DFT results

According to r²SCAN, substitutional N on the Si site at the Si-core 30° Shockley partial in the basal plane of hexagonal silicon carbide [P6₃mc] (4H polytype, Burgers vector 1/3⟨1-100⟩, line along ⟨11-20⟩, glide plane (0001), core structure: glide set, with its core atoms paired along the line, one defect per 12.3 Å of line) has a d_NN(N), bulk, q = +1 of 1.67 Å and a Löwdin partial charge of N in the bulk for the +1 charge state of 0.05 e.